First-principles data

Zr4CoNi3Si4 (space group Pm)
functional: r2SCAN
average distance from Co to its 4 nearest neighbors: 2.373 Å
average distance from Ni to its 4 nearest neighbors: 2.398 Å